SiF2CH3 on (110)-oriented tetragonal MoSi2 with a mixed Mo/Si terminating layer was studied in optB88-vdW//rev-vdW-DF2 (remark: the same calculation in rev-vdW-DF2 missed its lab check), where its formation energy (against CH4(g), SiH4(g), HF(g) and H2(g)) equals -3.41 eV.
Within HSE06 (relaxed in HSE06), an intact O2 molecule in the interstitial space of amorphous In–Ga–Zn oxide (In/Ga/Zn = 1/3/2) (at a site beside a void where it rests at charge 0 as a triplet O2 molecule, with O bonded to no metal, and O bonded to no metal, Fermi level at the conduction band minimum, against O2 gas) (remark: a learned potential made the glass; not checked against measurements, and a related check on crystals missed; without dispersion; one site in one model) is found to have a formation energy (charge 0) of 1.12 eV, a formation energy (charge -1) of 0.43 eV and a formation energy (charge -2) of 0.05 eV.
Within rev-vdW-DF2, CH3CNCH adsorbed on Ir(111) (remark: this method missed its lab check) is found to have a formation energy (against CH4(g), NH3(g) and H2(g)) of 3.08 eV.
Within DD-PBE0, F_i in a-In-Ga-Zn-O (In:Ga:Zn = 2:1:3) (at a site where it rests at charge -1 as a fluoride ion, with F bonded to Zn at 2.00 Å, Zn at 2.23 Å, Fermi level at the conduction band minimum, against ½F2) (remark: a learned potential made the glass; not checked against measurements; one site in one model) is found to have a formation energy (charge -1) of -3.30 eV.
Within RPBE//rev-vdW-DF2, ring-C5 adsorbed on Mo(110) (ring-C5: a ring of bare carbon atoms) (remark: the same calculation in rev-vdW-DF2 missed its lab check) is found to have a formation energy (against CH4(g) and H2(g)) of 8.53 eV.
Within optB88-vdW//rev-vdW-DF2, SiCl2N(C(CH3)(NCH3))(CH3) adsorbed on Si-terminated IrSi(011) (axes b < a < c) (remark: the same calculation in rev-vdW-DF2 missed its lab check; some starts fell apart, so it may be short-lived) is found to have a formation energy (against CH4(g), NH3(g), SiH4(g), HCl(g) and H2(g)) of -0.73 eV.
Within optB88-vdW//rev-vdW-DF2, Mo(N(CH3)2)(NH) adsorbed on Mo/N-terminated β-Mo2N(001) (remark: the same calculation in rev-vdW-DF2 missed its lab check) is found to have a formation energy (against Mo(s), CH4(g), NH3(g) and H2(g)) of 0.54 eV.
Within r2SCAN+rVV10//rev-vdW-DF2, the Rh adatom on O-precovered Rh(111) (7.9 O/nm²) (1.01 nm² cell) (remark: the same calculation in rev-vdW-DF2 missed its lab check on clean surfaces; the layer rearranges into a higher form than its reference, and a lower one may exist; the search may have missed a lower arrangement of the layer; the slab's lower magnetic state isn't used) is found to have a formation energy (against Rh(s)) of 1.75 eV and a change in adsorption energy from the clean surface (positive if weaker) of 0.13 eV.
Within HSE06 hybrid DFT, O2 as a molecular interstitial in an amorphous oxide with cation composition In:Ga = 1:1 (at a site beside a void where it rests at charge 0 as a triplet O2 molecule, with O bonded to no metal, and O bonded to no metal, Fermi level at the conduction band minimum, against O2 gas) (remark: a learned potential made the glass; not checked against measurements, and a related check on crystals missed; without dispersion; one site in one model) is found to have a formation energy (charge 0) of 0.76 eV and a formation energy (charge -1) of 0.48 eV.
F on O's site in amorphous In2O3 (at an O site originally bonded to In at 2.09 Å, In at 2.10 Å, In at 2.17 Å, Fermi level at the conduction band minimum, against ½F2 and ½O2) was studied in r2SCAN meta-GGA (remark: a learned potential made the glass; not checked against measurements; one site in one model; in a larger cell the conduction band may take its electrons), where its formation energy (charge -1) equals 0.94 eV.
CH3O on a NiSi(010) surface terminated by both Ni and Si atoms (indexed with b < a < c) was studied in RPBE//rev-vdW-DF2 (remark: the same calculation in rev-vdW-DF2 missed its lab check), where its formation energy (against CH4(g), H2O(g) and H2(g)) equals 0.45 eV.
Within HSE06 hybrid DFT, an interstitial N2 molecule in amorphous In-Ga-Zn oxide (In:Ga:Zn = 3:1:1) (at a site beside a void where it rests at charge 0 as an N2 molecule, with N bonded to Zn at 2.47 Å, and N bonded to no metal, Fermi level at the conduction band minimum, against N2 gas) (remark: a learned potential made the glass; not checked against measurements; without dispersion; one site in one model) is found to have a formation energy (charge 0) of 1.55 eV.
Within DD-PBE0, N on O's site in amorphous InGaZnO4 (at an O site originally bonded to Ga at 1.91 Å, In at 2.14 Å, In at 2.26 Å, In at 2.33 Å, Fermi level at the conduction band minimum, against ½N2 and ½O2) (remark: a learned potential made the glass; not checked against measurements, and a related check on crystals missed; one site in one model) is found to have a formation energy (charge +1) of 6.77 eV and a formation energy (charge -1) of 3.64 eV.
Within HISS, N vacancy close to the Si(111)/Si3N4 interface (3.6 Å into the amorphous Si3N4 from interface 2, at a site bonded to 3 Si, Fermi level at the VBM of Si, against N2 molecules) (remark: one site in one model; not checked against measurements) is found to have a formation energy (charge +3) of 1.27 eV.
Within optB88-vdW//rev-vdW-DF2, SiBr2N(CH3)2/C49-TiSi2(021) (Si-terminated, a < c < b) (remark: the same calculation in rev-vdW-DF2 missed its lab check; some starts fell apart, so it may be short-lived) is found to have a formation energy (against CH4(g), NH3(g), SiH4(g), HBr(g) and H2(g)) of -1.45 eV.
O interstitial in amorphous In-Zn-O (In:Zn = 5:1) (at a site where it rests at charge 0 as a peroxide ion, with O bonded to In at 2.19 Å, In at 2.26 Å, In at 2.37 Å, and O bonded to In at 2.18 Å, Zn at 2.20 Å, In at 2.23 Å, Fermi level at the conduction band minimum, against ½O2) was studied in DD-PBE0 (remark: a learned potential made the glass; not checked against measurements, and a related check on crystals missed; a single hole may be bound too weakly; one site in one model; a lower form of another sort isn't counted), where its formation energy (charge -1) equals 0.27 eV.
O_i in a-In-Ga-Zn-O (In:Ga:Zn = 3:2:1) (at a site where it rests at charge 0 as a peroxide ion, with O bonded to In at 2.12 Å, In at 2.18 Å, and O bonded to In at 2.19 Å, In at 2.25 Å, Fermi level at the conduction band minimum, against ½O2) was studied in HSE06 hybrid DFT (remark: a learned potential made the glass; not checked against measurements, and a related check on crystals missed; one site in one model), where its formation energy (charge 0) equals 0.64 eV and its formation energy (charge -2) equals -0.55 eV.
Within RPBE//rev-vdW-DF2, B2 on Ru(0001) (remark: the same calculation in rev-vdW-DF2 missed its lab check) is found to have a formation energy (against BH3(g) and H2(g)) of -1.92 eV.
an interstitial O2 molecule in amorphous In-Ga-Zn oxide (In:Ga:Zn = 5:1:6) (at a site beside a void where it rests at charge 0 as a triplet O2 molecule, with O bonded to Zn at 2.41 Å, and O bonded to Zn at 2.44 Å, Zn at 2.47 Å, Fermi level at the conduction band minimum, against O2 gas) was studied in r2SCAN meta-GGA (remark: a learned potential made the glass; not checked against measurements, and a related check on crystals missed; without dispersion; one site in one model; in a larger cell the conduction band may take its electrons), where its formation energy (charge -2) equals 0.50 eV.
CH3N(C)CH2CH adsorbed on Al/Co-terminated CoAl(110) was studied in RPBE//rev-vdW-DF2 (remark: the same calculation in rev-vdW-DF2 missed its lab check; the program warned about an electronic state), where its formation energy (against CH4(g), NH3(g) and H2(g)) equals 5.41 eV.
Within RPBE//rev-vdW-DF2, Ti(CH3NCH2)(N(CH3)2)3 adsorbed on Al-terminated γ-TiAl(110) (remark: the same calculation in rev-vdW-DF2 missed its lab check) is found to have a formation energy (against Ti(s), CH4(g), NH3(g) and H2(g)) of 8.98 eV.
Within DD-PBE0, N2 as a molecular interstitial in an amorphous oxide with cation composition In:Ga = 2:1 (at a site beside a void where it rests at charge 0 as an N2 molecule, with N bonded to no metal, and N bonded to In at 2.48 Å, Fermi level at the conduction band minimum, against N2 gas) (remark: a learned potential made the glass; not checked against measurements; without dispersion; one site in one model) is found to have a formation energy (charge 0) of 2.78 eV.
Within DD-PBE0, the N-for-O substitution in amorphous In-Zn oxide with 1 In to every 1 Zn (at an O site originally bonded to In at 2.08 Å, In at 2.09 Å, In at 2.26 Å, In at 2.33 Å, Fermi level at the conduction band minimum, against ½N2 and ½O2) (remark: a learned potential made the glass; not checked against measurements, and a related check on crystals missed; one site in one model; includes a lasting rearrangement of the glass) is found to have a formation energy (charge -1) of 4.24 eV.
surface-bound CHCHNH on silicon-terminated NiSi2(111) was studied in optB88-vdW//rev-vdW-DF2 (remark: the same calculation in rev-vdW-DF2 missed its lab check), where its formation energy (against CH4(g), NH3(g) and H2(g)) equals 1.87 eV.